DFT results

crystal; symmetry; case; functional; remark; result; expt.
ZnTe; P63mc; at 1 GPa; Stillinger-Weber (force field); -; lowest optical phonon at the zone centre (negative if imaginary) 27.61 cm⁻¹; -
PdNi₂Sn₄; R3̄m; at p = 12 GPa; r²SCAN; -; volume 17 Å³ per atom; -
Sc2Rh3In2; R-3m; -; GGA-PBEsol; -; "lowest optical phonon at the zone centre (negative if imaginary) 87.17 cm⁻¹; resistivity from phonons at 300 K (in the basal plane) 13.95 μΩ cm; resistivity from phonons at 300 K (along c) 12.51 μΩ cm; electron-phonon coupling constant λ 0.202; electrons' mean free path at 300 K 12.34 nm"; -
ZnN₆; P2₁/c; -; DD-r²SCANH; -; calculated band gap 6.6 eV; -
Sr₂Pd₃; Immm; -; GGA-PBEsol; -; resistivity at 300 K 14 μΩ cm; -
CaTiN2; R-3m; -; HSE; -; calculated smallest direct gap 2.071 eV; -
W₂GaP; P4mm; -; HSEsol; -; "elastic constant C13 143.6 GPa; elastic constant C33 244.7 GPa; elastic constant C44 190.9 GPa; Poisson's ratio (Hill average) 0.204; longitudinal speed of sound in a polycrystal 5.468 km/s; transverse speed of sound in a polycrystal 3.335 km/s"; -
3R-MoSSe; R3m; -0.75% (0001) biaxial strain; r²SCAN+D3(BJ); -; "energy relative to the unstrained cell 1.886 meV/atom; mean in-plane stress, positive in tension -1.975 GPa"; -
Ni3In; Pm-3m; -; LDA; -; "density of states within about 0.2 eV of the Fermi level 1.158 states/eV per atom; mean Fermi velocity 2.143 10⁵ m/s; spin polarisation near the Fermi level -40.28 %; largest spin moment on one atom 0.223 μB"; -
PbLa₂TiO₆; P2₁/c; -; r²SCAN+rVV10; doubtful: it includes the strain energy of another functional's geometry; formation energy -3.1 eV per atom; -
Sc2O2Se; P-3m1; -1% uniaxial strain along [0001]; GGA-PBEsol; -; lowest optical phonon at the zone centre (negative if imaginary) 154.6 cm⁻¹; -
SnHfO₃; R3m; -; r²SCAN; -; "elastic constant C13 82.26 GPa; elastic constant C33 167.2 GPa; elastic constant C44 52.25 GPa; Poisson's ratio (Hill average) 0.309; longitudinal speed of sound in a polycrystal 5.171 km/s; transverse speed of sound in a polycrystal 2.719 km/s"; -
dinickel boride; C2/m; -; GGA-PBEsol; -; resistivity at 300 K 9 μΩ cm; Ni2B (I4/mcm): resistivity = 14 μΩ cm (298 K)
Li₄TeS₃; P1; -; GGA-PBEsol; doubtful; "mean electronic relative permittivity 7.934; long-wavelength refractive index (mean over directions) 2.817"; -
TaCu; P6̄m2; at the lattice parameters of TaAl; HSE; -; "density of states within about 0.2 eV of the Fermi level 0.474 states/eV per atom; mean Fermi velocity 5.365 10⁵ m/s"; -
Li₃Ti₃Ir₃SnSi₂; Imm2; +1.5% (100) biaxial strain; PET-OMAD-S (machine-learned potential); -; lowest optical phonon at the zone centre (negative if imaginary) 84.47 cm⁻¹; -
Cs2Li2SSe; P4mm; -; WC; -; calculated smallest direct gap 2.458 eV; -
Ca₂Rh₆GaSnGe₂; P6̄m2; -; r²SCAN+D3(BJ)+SOC; doubtful: the cell and its end members may not have kept one structure; energy of mixing from CaRh3GaGe and CaRh3SnGe in the P-6m2 structure 8.131 meV/atom; -
Cu₂SnCl₆; R3̄; -; r²SCAN+D3(BJ); -; mean electron effective mass 0.45 electron masses; -
Ni₃InSn₂; R32; -; GGA-PBEsol; doubtful; energy of mixing from NiSn and NiIn in the P63/mmc structure -7.680 meV/atom; -
Sr2Se3; I41md; at 4 GPa; PET-OMat-S (machine-learned potential); -; lowest optical phonon at the zone centre (negative if imaginary) 40.27 cm⁻¹; -
Ba₂MgCrO₆; I4/mmm; at the lattice parameters of Sr₂MgCrO₆; HSE; -; calculated band gap 1.7 eV; -
Mg₃Cd₂HgSe₆; P3m1; -; LDA; -; volume 27 Å³ per atom; -
TiCo5S6; P-31m; -; GGA-PBEsol; -; bulk modulus 177 GPa; -